Simulation summary

Calculations on the gas-phase dissociative ionization e⁻ + PtCl2(tmeda) → PtCl(tmeda) + Cl⁺ + 2 e⁻ (tmeda: tetramethylethylenediamine) with ωB97M-V//ωB97X-D3(BJ) (remark: not checked against measurements) yield a 0 K thermochemical limit for the reaction of 17.02 eV.

With optB86b-vdW, we obtain for a bilayer of WSiGeN4 (N-Si-N-W-N-Ge-N from the bottom) on MoSi2N4 in AbBcBbA AcCbCcA stacking (sites lettered from the bottom, anions in capitals, strained to a common lattice) (remark: not checked against measurements) an energy relative to AbBcBbA BaAcAaB stacking of 80.44 meV per unit cell, an interlayer spacing d (between the facing atomic planes) of 3.463 angstrom and a change in electrostatic potential from the bottom vacuum to the top vacuum of -545.2 mV.